Computed values

gallium vanadate (GaVO₄) [Cmcm] by r2SCAN+rVV10 → density 4.52 g/cm³, cohesive energy 5.60 eV/atom
RbNdTi2O6 [P4/mmm] by r2SCAN meta-GGA → density 4.53 g/cm³, energy above competing phases 46 meV/atom